RhCl3 on the (111) surface of rhodium
functional: rev-vdW-DF2
remark: some starts fell apart, so it may be short-lived
shortest bond from adsorbate Rh to surface Rh: 2.53 Å
shortest bond from adsorbate Cl to surface Rh: 2.36 Å
longest Rh-Cl bond length within the adsorbate: 2.50 Å